* ordered Ge0.5Si2.5N4 (I-4), neutral H_i, 56-atom supercell, referenced to the pure elements: DFT (r2SCAN) (remark: doubtful: a missing or small moment may come from starting with too little spin, or none) E_f 3.33 eV